Calculated properties

Calculations on a pair made of an Y atom occupying an Al lattice site and an Y atom occupying an Al lattice site in corundum (Al₂O₃) (charge +1, spin 1/2, about C1 symmetry, nucleus: Al with 6 O at 1.80 to 2.01 Å, 1.97 Å from the atom with the most spin) with DD-PBE0 on HSE06 geometries (remark: the isotropic part lacks core polarization) yield a ²⁷Al Fermi contact coupling A_iso of -17.2 MHz and an axial part b of the aluminum-27 hyperfine interaction (A∥ = A_iso + 2b) of -0.50 MHz.